Q: What does r2SCAN+U+rVV10 give for Fe2TlBr8 (space group C2/m)?
A: The bulk elastic modulus is 11 GPa.

Task: estimate the r²SCAN result for Al4InZn3Sr2 (space group P-4m2).
Answer: ΔH_f -0.31 eV/atom

Q: What does r2SCAN+U give for Fe3OF5 (space group P1)?
A: The Fe–O nearest-neighbor distance is 1.83 Å and the Fe–F nearest-neighbor distance is 1.98 Å.

Q: What does r²SCAN give for AuInSn2 (space group Cmcm)?
A: The DOS at E_F with SOC is 0.41 per eV per atom.

Q: What does r²SCAN give for Ga2AgY6 (space group Immm)?
A: The resistivity–mean free path product along the worst axis is 82.4 ×10⁻¹⁶ Ω m².

Q: What does r2SCAN+U+rVV10 give for Ge2WF8 (space group P-1)?
A: The conduction-band effective mass is 14.00 mₑ.

Q: What does r2SCAN+rVV10 give for La6Bi2ON (space group Fm-3m)?
A: The real part ε_1 of the complex permittivity for 633 nm light is -0.41 and the ε_2 at 633 nm is 7.4.

Task: estimate the r2SCAN shifted to the HSE06 gap result for Ag2Hf3OF12 (space group R-3m).
Answer: long-wavelength index of refraction 1.65, high-frequency dielectric constant 2.72, real part of the complex refractive index at 589 nm 1.66, birefringence Δn at long wavelengths 0.017, Δn at 589 nm 0.018 and Abbe number 75

Task: estimate the r2SCAN+rVV10 result for C12H10Cl2NNaO5 (space group P-1).
Answer: ΔE(VB1–VB2) 0.21 eV

Q: What does r²SCAN give for Al6Mg2CaO12 (space group P-6)?
A: The average QTAIM atomic volume of Ca is 11.2 Å^3, the average QTAIM atomic volume of Mg is 4.5 Å^3, the average QTAIM atomic volume of Al is 3.2 Å^3 and the average QTAIM atomic volume of O is 12.2 Å^3.

Q: What does r²SCAN give for AgPtRu (space group P4/nmm)?
A: The Fermi-level density of states is 0.64 per eV per atom.

Q: What does r2SCAN+rVV10 give for Ag3Cs3As2 (space group R-3m)?
A: The EFG V_zz (Ag) is -20.7 ×10²¹ V/m², the EFG asymmetry parameter η at the Ag site is 0.14, the EFG V_zz (As) is 3.36 ×10²¹ V/m², the EFG asymmetry parameter η at the As site is 0.00, the unsigned quadrupole coupling constant (QCC) of As is 25.3 MHz and the highest zero-field quadrupole resonance frequency of the As nuclei is 12.6 MHz.

Q: What does r²SCAN give for Y2Pd3AgAl4 (space group P-4m2)?
A: The Y 4d partial density of states at the Fermi level per eV per Y atom is 1.09, the Pd 4d partial density of states at the Fermi level per eV per Pd atom is 0.24, the Ag 4d partial density of states at the Fermi level per eV per Ag atom is 0.087 and the Al 3p partial density of states at the Fermi level per eV per Al atom is 0.66.

Task: estimate the r2SCAN+rVV10 result for C12H8CdI2N2 (space group C2/c).
Answer: conduction-band effective mass 2.30 mₑ

Q: What does r2SCAN+U give for CoV2F9 (space group C2)?
A: The net magnetization is 0.50 μB per atom.

Task: estimate the r²SCAN result for Pt4Co5 (space group I4/mmm).
Answer: unscreened Drude plasma frequency ħω_p 5.68 eV, minimum principal-axis bare plasma energy ħω_p,min 5.53 eV, localized surface plasmon resonance quality factor −ε_1/ε_2 at 633 nm 0.55, absorptance averaged over the solar spectrum in the opaque limit 28 %, T_lum (film thickness 10 nm) 17 % and average interband ε₂ between 800 and 2500 nm 55

Task: estimate the r2SCAN+rVV10 result for ReF6 (space group Pnma).
Answer: Re–F nearest-neighbor distance 1.83 Å

Task: estimate the HSE result for LaAgS2O8 (space group P-1).
Answer: calculated min. direct gap 6.04 eV, calculated band gap with SOC 5.87 eV and calculated lowest direct bandgap including spin-orbit interaction 5.94 eV

Q: What does r2SCAN+SOC give for ZrAg3TlSe4 (space group P-43m)?
A: The spin-orbit splitting energy Δ_0 of the valence band is 0.051 eV, the valence-band spin splitting is 0.00 meV, the SOC-induced conduction-band spin splitting is 18 meV and the conduction-band spin-splitting constant α is 0.31 eV Å.

Task: estimate the r2SCAN+rVV10 shifted to the HSE06 gap result for C3H8ON2 (space group Fdd2).
Answer: photon energy at which the direct absorption coefficient reaches 1 μm⁻¹ 6.60 eV, calculated absorption onset relative to the band gap 0.72 eV, photon energy at which the direct absorption coefficient reaches 10 μm⁻¹ 6.80 eV, direct optical absorption coefficient α at λ = 589 nm 0.00 per μm and theoretical maximum power conversion efficiency of a 0.5 μm thick solar cell from direct absorption 0.0 %

Q: What does r²SCAN give for Cu2NiLa (space group P-1)?
A: The average interband ε₂ between 800 and 2500 nm is 36.

Task: estimate the r²SCAN result for BaLaIn2 (space group P4/mmm).
Answer: V/N 34.7 Å^3/atom

Task: estimate the r2SCAN+U result for Co2Pb2RbF11 (space group Imm2).
Answer: average QTAIM atomic volume of Rb 27.6 Å^3, average QTAIM atomic volume of Pb 20.0 Å^3, average QTAIM atomic volume of Co 7.1 Å^3 and average QTAIM atomic volume of F 14.4 Å^3

Task: estimate the r²SCAN result for Rh3U2Si5 (space group Ibam).
Answer: U 6d orbital occupancy per atom 2.8, mean energy of the filled uranium 6d states measured from the Fermi level -3.39 eV, U 5f orbital occupancy per atom 2.9, mean energy of the filled uranium 5f states measured from the Fermi level -0.66 eV, Rh 4d orbital occupancy per atom 8.3 and mean energy of the filled rhodium 4d states measured from the Fermi level -3.49 eV